DFT results

Q: What does PET-OMAD-S (machine-learned potential) give for aluminum indium arsenide (Al₃InAs₄) (P-43m)?
A: The volume is 24.1 Å³ per atom.

Q: What does r²SCAN give for the (11-20) facet of tin germanide (SnGe₃) (P3m1) (film thickness: 6.2 Å, termination: H)?
A: The ionization potential is 5.12 eV.